DFT results

At the r2SCAN+U+rVV10 level, Co5O8 (P-3m1) (remark: the magnetic order is undecided) shows a magnetic moment per atom of 0.13 μB/atom. According to r2SCAN+rVV10, Ag2Al2Be3Te8Zn (P1) has a magnetic moment per atom of 0.00 μB/atom. According to r2SCAN+rVV10, the (01-12) surface of Bi3B4Br5 (R3) has a surface energy γ of 0.20 J m⁻². At the HSE06 level, CaMg15O16 (Pmmm) shows a theoretical band gap of 6.37 eV. According to r2SCAN+U, As16Co7CrO48 (C2/m) has a formation energy per atom of -1.45 eV atom⁻¹. At the HSE06 level, O12WY6 (R-3) shows a theoretical minimum direct energy gap of 4.77 eV, a density of 5.92 g/cm^3 and a decomposition energy ΔEd (compound minus competing phases) of -14 meV atom⁻¹. Measurements on O12WY6 (Fm-3m) find a density of 6000 kg/m³. At the r2SCAN+U level, Ni5O7Si (C2/m) shows a magnetic moment per atom of 0.00 μB/atom. At the r2SCAN+rVV10 level, Mo2Te3Se (P-6m2) shows a formation energy per atom of -0.40 eV atom⁻¹. At the r²SCAN level, a (331)-oriented surface of AlMgPt2 (Fm-3m) shows an E_vac − EF of 4.27 eV. At the HSE06 level, MgIn2SiN4 (Pmn21) shows a magnetic moment per atom of 0.00 μB/atom. According to r²SCAN, Cs2Mg2O12PtSb2Ti (P312) has an elongation ratio of the Wulff shape of 1, a flatness of the equilibrium crystal habit of 2.66, a relative area of the most exposed facet family in the Wulff construction of 53 %, a mean surface energy of the equilibrium morphology of 0.56 J m⁻², a 5 nm particle formation energy of -1.983 eV atom⁻¹ and a sphericity (Wulff construction) of 0.78. At the HSE06 (on a learned potential's structures, which DFT didn't relax again where its forces were small, with any size correction from that potential's own relaxations, and in HSE06's lattice) level, Cs2GeO3 (Cmcm) (ion: Cu, by: interstitial, directions: 1) (remark: here with no correction for the supercell's size) shows a HSE06 diffusion barrier for interstitial copper along the most favourable path of 0.76 eV.